Simulation summary

- phenol adsorbed on bare α-Al2O3(0001), coverage 0.73 per nm², intact: r2SCAN+rVV10 surface deformation energy 0.46 eV, deformation energy of the adsorbate 0.11 eV, adsorbate-surface interaction energy E_int at the adsorbed geometry -2.36 eV, E_c^nl contribution to E_ads -0.48 eV
- reaction Al(acac)* → Al* + acac* on Al/Rh-terminated RhAl(110), acac: acetylacetonate: rev-vdW-DF2 (remark: this method missed its lab check; the saddle has no imaginary mode on a rigid slab; the barrier may be too low, as DFT didn't follow the whole path; DFT didn't follow the whole path) E_a from the adsorbed reactant 2.22 eV
- antiparallel bilayer of InSe sliding from AbbA BaaB to AbbA CbbC stacking, sites lettered from the bottom, anions in capitals: r2SCAN+rVV10 lattice constant (fixed at the monolayer value) 4.005 angstrom
- O-site vacancy in amorphous quaternary In–Ga–Zn–O, In:Ga:Zn = 2:1:3, 27 sampled sites that can trap electrons, Fermi level at the conduction band minimum: DD-PBE0 (remark: a learned potential made the glass; not checked against measurements) percentage of sites with q = 0 as the lowest-energy charge state 63 %, percentage of sites with q = +2 as the lowest-energy charge state 37 %
- polar o-Hf₀.₅Zr₀.₅O₂ with 6.25% of the cations replaced by Gd and 1.56% of the O sites left vacant as compensation, (111) film at -1% biaxial strain, one quasi-random Hf15Zr15Gd2O63 cell, uniform polarization reversal through the tetragonal structure: r²SCAN (remark: the same calculation in r2SCAN+rVV10 missed its lab check; the tetragonal structure is distorted; real films switch at far lower fields) homogeneous-switching coercive field from the path's steepest slope, forward 10.6 MV/cm, intrinsic coercive field for backward switching, from the steepest slope of the energy path 8.0 MV/cm
- the product complex of the gas-phase reaction Al(CH3)3 + Si(NH2)4 → Al(CH3)2(NH2) + Si(CH3)(NH2)3, singlet; second reactant: a molecular model of an amino group; surface modeled: silicon nitride: ωB97X-D3(BJ) Si-C internuclear distance for the bond formed in going from reactants to products 1.86 angstrom, Mayer bond order of the new Si–C bond made by the reaction 1.17
- hydroxylated (0001) face of hexagonal wurtzite ZnO with OH in bridging positions at 5.6 groups per nm², reaction OH* + aniline → NHPh* + H2O, 1.08 nm² cell, gas at 10 Pa: transition-state theory on ωB97M-V//r2SCAN+rVV10 (remark: not checked against measurements; the polar slab has an unscreened field) E_A (Arrhenius) for volatile product desorption at 250 °C 0.90 eV, log10 of the desorption rate constant of the gaseous product in s⁻¹ at 250 °C 7.8
- added oxygen atom in amorphous TiN, mean over cells, without zero-point energy: PBEsol on rescaled r2SCAN geometries (remark: not checked against measurements; leaves out a cell with no converged saddle; for H in metallic glasses such barriers are mostly above the measured ones; a learned potential made the glass) per-atom permeation barrier with respect to gaseous triplet O₂ -1.41 eV
- gas-phase dissociative ionization e⁻ + SiH2(SMe2) → SiH(SMe2) + H⁺ + 2 e⁻: B2GP-PLYP-D3(BJ)//ωB97X-D3(BJ) (remark: not checked against measurements) thermochemical reaction threshold ΔE(0 K) 16.74 eV
- otherwise clean Si(001)-2×1, reaction Cl* + H* → HCl(g) (recombinative desorption) at neighbouring atoms of two dimers in one row (Ge-Cl and Ge-H), 2.36 nm² cell: transition-state theory on r2SCAN+rVV10 (remark: this method missed its lab check on barriers; a state with two lone dangling bonds may have a lower, spin-polarized form; the products lie above the transition state) log₁₀ of the first-order rate constant for barrier crossing at 400 °C, in s⁻¹ 2.5, log₁₀ of the first-order rate constant for barrier crossing at 600 °C, in s⁻¹ 4.9, log₁₀ of the first-order rate constant for barrier crossing at 800 °C, in s⁻¹ 6.4, log₁₀ of the first-order rate constant for barrier crossing at 1000 °C, in s⁻¹ 7.5
- non-crystalline InGaZnO₄, O atom (neighbours In at 2.10 Å (which has 5 O), In at 2.12 Å (5 O), In at 2.13 Å (5 O); 2.85 Å from the defect) at an O vacancy (charge +2; the missing O was bonded to 1 In, 1 Ga and 1 Zn; nearest metals Zn at 2.3 Å, In at 2.6 Å, Ga at 2.7 Å, Zn at 3.2 Å and In at 3.4 Å): HSE06 ΔSCF on r2SCAN geometries (remark: not checked against measurements; a learned potential made the glass; without the cell's charged background, about 0.2 eV higher per unit of positive charge) E_B(O 1s) − ⟨E_B(O 1s, defect-free film)⟩ 0.13 eV
- Cd-doped InAs (F-43m, 6.25% of In sites substituted, 1.1×10²¹ cm⁻³), periodic array of neutral dopants, at the undoped r2SCAN+rVV10 lattice, no spin-orbit coupling: r²SCAN (remark: the same calculation in HSE06 missed its lab check) theoretical dopant-induced band-gap change ΔE_g between host-derived band edges 0.017 eV
- disordered RuO2 layer on Ru(0001), with 3.8 OH per nm² (a model of ruthenium's native oxide) versus amorphous SiO2 with 4.1 OH per nm², initial uptake of RuO4 with no inhibitor, precursor at 10 Pa: transition-state theory on rev-vdW-DF2//r2SCAN+rVV10 (no better than guessing on published processes) (remark: this method missed its lab check on sticking probabilities; first steps on ideal surfaces, not a film's selectivity; one patch of a glass that a learned potential made; the limits are for a further step that takes 1 s or no time; the slab has a lower form; this approach missed its lab check on selectivity; uptake on oxidised Ru may be too high) lower limit of log10 of the uptake rate on oxidised Ru over that on SiO₂ at 150 °C 12.2, lower limit of log10 of the uptake rate on oxidised Ru over that on SiO₂ at 250 °C 10.5, lower limit of log10 of the uptake rate on oxidised Ru over that on SiO₂ at 350 °C 6.9, upper bound of the log10 uptake-rate ratio of oxidised Ru to SiO₂ at 150 °C 24.7, upper bound of the log10 uptake-rate ratio of oxidised Ru to SiO₂ at 250 °C 22.9, upper bound of the log10 uptake-rate ratio of oxidised Ru to SiO₂ at 350 °C 21.9
- disordered RuO₂ on Ru(0001) with an OH density of 3.8 nm⁻² (ruthenium native-oxide model), reaction O-H* + MoF6 → O-MoF5* + HF, 1.57 nm² cell: RPBE//r2SCAN+rVV10 (remark: r2SCAN+rVV10 missed its lab check on barriers; a higher saddle may lie on the way; a structure isn't fully relaxed; its electronic state is in doubt; one patch of a glass that a learned potential made; the reference surface relaxed to a lower form) ΔE‡ (from the adsorbed state) 0.39 eV, ΔE_TS (vs. separated reactants) 0.81 eV
- diamond cubic Si (Fd-3m), interstitial H, charge 0, spin 1/2, about D3d symmetry, nucleus: Si with 4 Si at 2.36 Å, 6.68 Å from the atom with the most spin, mean of 6 alike: HSE06 (remark: this charge is never the stable one; probably depends on the cell's size) ∫(ρ↑ − ρ↓) dV over the atom's Voronoi cell 0.001 electrons, integrated s spin density inside the atomic PAW sphere 0.001 electrons
- 4H-SiC(0001̄) with H on all other sites, reaction PH2* → PH* + H* (decomposition of an adsorbed fragment; the group's H moves to a surface C atom that is two bonds from its site) at two neighbouring top atoms (C-PH2 and bare C), 0.98 nm² cell: transition-state theory on r2SCAN+rVV10 (remark: this method missed its lab check on barriers) log₁₀ of the first-order rate constant for barrier crossing at 1100 °C, in s⁻¹ 11.1, log₁₀ of the first-order rate constant for barrier crossing at 1350 °C, in s⁻¹ 11.4, log₁₀ of the first-order rate constant for barrier crossing at 1600 °C, in s⁻¹ 11.6